DFT results

formula & system & theory & remark & result \\
\hline
the reaction Al(acac)Cl* → Al(acac)* + Cl* on Al/Ni-terminated NiAl(110) & acac: acetylacetonate & harmonic transition-state theory on r²SCAN+rVV10//rev-vdW-DF2 & the same calculation in rev-vdW-DF2 missed its lab check on barriers & log10 of the forward rate constant in s⁻¹ (200 °C) 6.8; log10 of the forward rate constant in s⁻¹ (300 °C) 7.9; log10 of the forward rate constant in s⁻¹ (400 °C) 8.6; log10 of the backward rate constant in s⁻¹ (300 °C, per site at unit coverages) 12.5 \\
reaction Mo((CH3)3CN)(NH)* → Mo((CH3)3CN)* + NH* on Mo/N-terminated β-Mo2N(001) & - & harmonic transition-state theory on RPBE//rev-vdW-DF2 & the program warned about an electronic state & log10 of the forward rate constant in s⁻¹ (200 °C) -4.4; log10 of the forward rate constant in s⁻¹ (300 °C) -1.3; log10 of the forward rate constant in s⁻¹ (400 °C) 0.8; log10 of the backward rate constant in s⁻¹ (300 °C, per site at unit coverages) 7.4 \\
reaction Ru(C2H5)Cp(CO)2* → Ru(C2H4)Cp(CO)2* + H* on Ru(0001) precovered with 5.0 O per nm² & simulation cell of 1.59 nm² in the surface plane & harmonic transition-state theory on RPBE//rev-vdW-DF2 & may be too fast, as any rise to the separated fragments isn't counted; the reactant is unbound in this method, so this means little & log10 of the forward rate constant in s⁻¹ (200 °C) 0.9; log10 of the forward rate constant in s⁻¹ (300 °C) 2.8; log10 of the forward rate constant in s⁻¹ (400 °C) 4.1 \\
the reaction CH3CHCH3* → CH3CCH3* + H* on N/Ti-terminated TiN(100) & - & harmonic transition-state theory on r²SCAN+rVV10//rev-vdW-DF2 & the same calculation in rev-vdW-DF2 missed its lab check on barriers & log10 of the forward rate constant in s⁻¹ (200 °C) -4.9; log10 of the forward rate constant in s⁻¹ (300 °C) -1.7; log10 of the forward rate constant in s⁻¹ (400 °C) 0.6; log10 of the backward rate constant in s⁻¹ (300 °C, per site at unit coverages) 11.0 \\
the reaction (CH3)3CNH* → (CH3)3CN* + H* on Mo(321) & - & harmonic transition-state theory on r²SCAN+rVV10//rev-vdW-DF2 & the same calculation in rev-vdW-DF2 missed its lab check on barriers & log10 of the forward rate constant in s⁻¹ (200 °C) 5.1; log10 of the forward rate constant in s⁻¹ (300 °C) 6.5; log10 of the forward rate constant in s⁻¹ (400 °C) 7.5; log10 of the backward rate constant in s⁻¹ (300 °C, per site at unit coverages) -0.4 \\
surface reaction SiF$_{2}$CH$_{3}$_ads → CH$_{3}$_ads + SiF$_{2}$_ads on Mo$_{5}$Si$_{3}$(110), Si termination & - & harmonic transition-state theory on r²SCAN+rVV10//rev-vdW-DF2 & the same calculation in rev-vdW-DF2 missed its lab check on barriers & log10 of the forward rate constant in s⁻¹ (200 °C) 0.9; log10 of the forward rate constant in s⁻¹ (300 °C) 2.9; log10 of the forward rate constant in s⁻¹ (400 °C) 4.3; log10 of the backward rate constant in s⁻¹ (300 °C, per site at unit coverages) 3.1 \\
the reaction SiHBr* → SiBr* + H* on Si-terminated C49-TiSi2(021) (axes a < c < b) & - & harmonic transition-state theory on r²SCAN+rVV10//rev-vdW-DF2 & the same calculation in rev-vdW-DF2 missed its lab check on barriers & log10 of the forward rate constant in s⁻¹ (200 °C) 10.0; log10 of the forward rate constant in s⁻¹ (300 °C) 10.5; log10 of the forward rate constant in s⁻¹ (400 °C) 11.0; log10 of the backward rate constant in s⁻¹ (300 °C, per site at unit coverages) 5.8 \\
cyclo[CH(SiCl$_{3}$)CHCHCHCH]* dissociation to cyclo[CH(SiCl$_{2}$)CHCHCHCH]* + Cl* over the Sc/Si-terminated (010) surface of ScSi (indexed with c < a < b) & - & harmonic transition-state theory on optB88-vdW//rev-vdW-DF2 & the same calculation in rev-vdW-DF2 missed its lab check on barriers & log10 of the forward rate constant in s⁻¹ (200 °C) 9.6; log10 of the forward rate constant in s⁻¹ (300 °C) 10.0; log10 of the forward rate constant in s⁻¹ (400 °C) 10.3; log10 of the reaction probability per collision from the gas (300 °C) 0.0 \\